crystal & symmetry & functional & result \\
\hline
monoclinic LaCs₃Sb₂Te₆ & #12 & r2SCAN+rVV10 & energy above the hull (EAH) 25 meV atom⁻¹; atomisation energy per atom 3.25 eV atom⁻¹; mass density 5.31 g/cm^3; E_form (SOC) -0.982 eV atom⁻¹ \\
orthorhombic MoSnRbF₆ & #74 & r2SCAN+U & energy above the hull (EAH) 74 meV atom⁻¹; mass density 4.22 g/cm^3; E_form (SOC) -2.675 eV atom⁻¹ \\